Calculated properties

[r2SCAN meta-GGA] P substituting for Si at the coincidence interface of B20 CoSi(001) with N-terminated TiN(111), substituting for Si 3.0 Å from the interface plane, one solute atom per 1.15 nm², matched at 6:15 surface cells, rotated by 0°, TiN strained by 1.5% and -2.4% (remark: not checked against measurements; an idealized interface, with no sites tried inside the TiN; r2SCAN probably overstates its magnetism; may not be fully relaxed; the host has moments that may be an artifact; the interface was relaxed in a higher electronic state): energy change on moving the solute from a substitutional site in bulk CoSi to the segregation site = -0.34 eV